Calculated properties

Within r²SCAN with HSE06 band edges, the Tl/β-Ga₂O₃(010) interface (remark: this method failed its lab check) is found to have an n-type Schottky barrier height of 0.82 eV and a p-type Schottky barrier height of 3.37 eV.

I4/mcm Mo5Si3(100) on P213 RuSi(100) was studied in r²SCAN+rVV10 with HSE06 band edges (remark: this method failed a lab check: a barrier's change between two metals on one substrate), where its n-type Schottky barrier height equals 0.42 eV and its p-type Schottky barrier height equals 0.28 eV.

Within r²SCAN+rVV10 with HSE06 band edges, a ScPt₃(110) [Pm3̄m] contact to Pb₃O₄(100) [Pbam] (remark: this method failed a lab check: a barrier's change between two metals on one substrate) is found to have an n-type Schottky barrier height of 0.20 eV and a p-type Schottky barrier height of 1.54 eV.

Within r²SCAN+rVV10 with HSE06 band edges, a MoP₂(010) [Cmc2₁] contact to GaTe(201̄) [C2/m] (remark: this method failed a lab check: a barrier's change between two metals on one substrate) is found to have an n-type Schottky barrier height of 1.01 eV and a p-type Schottky barrier height of 0.64 eV.

Within r²SCAN with hybrid band edges, Al₀.₉Ge₀.₁O₁.₅₅ on top of Ge (remark: a learned potential made the glass; this method failed its lab check) is found to have a conduction-edge offset (barrier for electrons) of 2.369 eV and a valence-edge offset (barrier for holes) of 4.023 eV.

Within r²SCAN with HSE06 band edges, the Mg/BeTe(001) interface (remark: this method failed a lab check: a barrier's change between two contacts on one III–V crystal; this method failed a lab check: a barrier's change between two nitrides or other such compounds on Si or Ge) is found to have an n-type Schottky barrier height of 1.91 eV and a p-type Schottky barrier height of 0.50 eV.

Within r²SCAN+rVV10 with HSE06 band edges, a NbN(100) [Fm3̄m] contact to TiPtSn(100) [F4̄3m] (remark: this method failed a lab check: a barrier's change between two metals on one substrate) is found to have an n-type Schottky barrier height of 0.64 eV and a p-type Schottky barrier height of 0.57 eV.

C2/m Pt3Si(10-1) on P63/mmc LaSeF(10-10) was studied in r²SCAN+rVV10 with HSE06 band edges (remark: this method failed a lab check: a barrier's change between two metals on one substrate), where its n-type Schottky barrier height equals 1.32 eV and its p-type Schottky barrier height equals 1.12 eV.